Calculations on Hf2ZrTiS8 (P2/m) with LDA yield a volume per atom of 20 Å³ per atom.

Calculations on FeCo7 (P4/mmm) with PBEsol yield a volume per atom of 11 Å³ per atom.